Calculated properties

Within DFT (PBEsol), the neutral point defect V(In) (next to 4 P) in trigonal In₃GaP₂As₂ (#156) (32-atom cell) is found to have a computed ε(lowest unoccupied) − ε(highest occupied) of 0.000 eV. Within DFT (PBEsol), the point defect Cu(Zn) in rhombohedral MgZnSe₂ (#166) (1 in 7) is found to have a computed ε(lowest unoccupied) − ε(highest occupied) of 0.000 eV. The point defect Bi(Se) (site 6 of 6) in trigonal HfZrSnSe₆ (#156) (1 in 24) was studied in hybrid DFT (HSE06) (remark: doubtful: the step to a band edge, which was taken from another method's bands, may not hold here), where its computed ε(lowest unoccupied) − ε(highest occupied) equals 0.000 eV. The point defect Bi(Te) (10-fold site) in triclinic K₅Te₃ (#2) (1 in 12) was studied in revPBE (remark: doubtful: the moment doesn't fit the electron count, so bands are partly filled on this k-mesh), where its computed ε(lowest unoccupied) − ε(highest occupied) equals 0.000 eV.